SnNi₄Y (#65); r²SCAN; hyperbolic bandwidth: 0.00 eV; mean ε2 over 800–2500 nm (interband only, no Drude term): 42
C₆HN₂OS₄ (#43); r2SCAN+rVV10; hyperbolic bandwidth: 0.06 eV; mean ε2 over 800–2500 nm (interband only, no Drude term): 0.70
Ni₂UGe₂ (#139); r²SCAN; hyperbolic bandwidth: 0.00 eV; mean ε2 over 800–2500 nm (interband only, no Drude term): 37
RhMnZr₂ (#123); r²SCAN; hyperbolic bandwidth: 0.00 eV; mean ε2 over 800–2500 nm (interband only, no Drude term): 34
Nb₃HfC₂As₂ (#156); r²SCAN; hyperbolic bandwidth: 0.00 eV; mean ε2 over 800–2500 nm (interband only, no Drude term): 32
ordered YMg₀.₅Zn₃.₅ (#115); r²SCAN; hyperbolic bandwidth: 0.00 eV; mean ε2 over 800–2500 nm (interband only, no Drude term): 29
Sr2FeZrO6 (P4/mmm); r2SCAN+U; hyperbolic bandwidth: 0.03 eV; mean ε2 over 800–2500 nm (interband only, no Drude term): 1.7
Ti₆BAs₂ (#189); r²SCAN; hyperbolic bandwidth: 0.00 eV; mean ε2 over 800–2500 nm (interband only, no Drude term): 39
Ga₆Mg₅Sc (#71); r²SCAN; hyperbolic bandwidth: 0.00 eV; mean ε2 over 800–2500 nm (interband only, no Drude term): 61
Sc8Au2C3N3 (P-3m1); r²SCAN; hyperbolic bandwidth: 0.00 eV; mean ε2 over 800–2500 nm (interband only, no Drude term): 28
Zn₅Au₇La (#44); r²SCAN; hyperbolic bandwidth: 0.00 eV; mean ε2 over 800–2500 nm (interband only, no Drude term): 62
Sn₄AuCu₂ (#166); r²SCAN; hyperbolic bandwidth: 0.00 eV; mean ε2 over 800–2500 nm (interband only, no Drude term): 50
Ga₃Au₂Sr₃ (#63); r²SCAN; hyperbolic bandwidth: 0.00 eV; mean ε2 over 800–2500 nm (interband only, no Drude term): 34
Cu₅P (#65); r²SCAN; hyperbolic bandwidth: 0.00 eV; mean ε2 over 800–2500 nm (interband only, no Drude term): 25
AlAu₆Sc₅ (#71); r²SCAN; hyperbolic bandwidth: 0.00 eV; mean ε2 over 800–2500 nm (interband only, no Drude term): 41
ZnCo₂CrN (#123); r²SCAN; hyperbolic bandwidth: 0.00 eV; mean ε2 over 800–2500 nm (interband only, no Drude term): 31
Ga₃Cu₄MgY₂ (#115); r²SCAN; hyperbolic bandwidth: 0.00 eV; mean ε2 over 800–2500 nm (interband only, no Drude term): 33
SnGaInLa (#47); r²SCAN; hyperbolic bandwidth: 0.00 eV; mean ε2 over 800–2500 nm (interband only, no Drude term): 47
RuLa₃ (#63); r²SCAN; hyperbolic bandwidth: 0.00 eV; mean ε2 over 800–2500 nm (interband only, no Drude term): 45
Mg5Cu4Zn (P4/mmm); r²SCAN; hyperbolic bandwidth: 0.00 eV; mean ε2 over 800–2500 nm (interband only, no Drude term): 30
MgPd2Bi (P4/mmm); r²SCAN; hyperbolic bandwidth: 0.00 eV; mean ε2 over 800–2500 nm (interband only, no Drude term): 36
NiYSb₂ (#129); r²SCAN; hyperbolic bandwidth: 0.00 eV; mean ε2 over 800–2500 nm (interband only, no Drude term): 37
ZnPdY₂ (#11); r²SCAN; hyperbolic bandwidth: 0.00 eV; mean ε2 over 800–2500 nm (interband only, no Drude term): 41
GaRh₅Sc₆ (#71); r²SCAN; hyperbolic bandwidth: 0.00 eV; mean ε2 over 800–2500 nm (interband only, no Drude term): 45
YIrGa4Al (P4/mmm); r²SCAN; hyperbolic bandwidth: 0.00 eV; mean ε2 over 800–2500 nm (interband only, no Drude term): 31
InPd₈Ba₃ (#160); r²SCAN; hyperbolic bandwidth: 0.00 eV; mean ε2 over 800–2500 nm (interband only, no Drude term): 25
Sc₈CTe₃Se₃ (#166); r²SCAN; hyperbolic bandwidth: 0.00 eV; mean ε2 over 800–2500 nm (interband only, no Drude term): 22
Cu2AuAl (P4/mmm); r²SCAN; hyperbolic bandwidth: 0.00 eV; mean ε2 over 800–2500 nm (interband only, no Drude term): 8.3
InSc₅Ge₂ (#140); r²SCAN; hyperbolic bandwidth: 0.00 eV; mean ε2 over 800–2500 nm (interband only, no Drude term): 33
AuNa₂ (#140); r²SCAN; hyperbolic bandwidth: 0.00 eV; mean ε2 over 800–2500 nm (interband only, no Drude term): 13
Bi₂Au₂Sb (#166); r2SCAN+rVV10; hyperbolic bandwidth: 0.00 eV; mean ε2 over 800–2500 nm (interband only, no Drude term): 67
In₂IrLa₃ (#65); r²SCAN; hyperbolic bandwidth: 0.00 eV; mean ε2 over 800–2500 nm (interband only, no Drude term): 32